[r2SCAN+rVV10] AgCuZnSnTe4 (I-4): maximum phonon gap width Δω_max = 8 cm⁻¹
[r2SCAN+U] FeRuO4 (I41md): maximum phonon gap width Δω_max = 12 cm⁻¹
[r2SCAN] C2NTi3 (Immm): maximum phonon gap width Δω_max = 10 cm⁻¹
[r2SCAN] AgCa2O6Ru (R3): maximum phonon gap width Δω_max = 18 cm⁻¹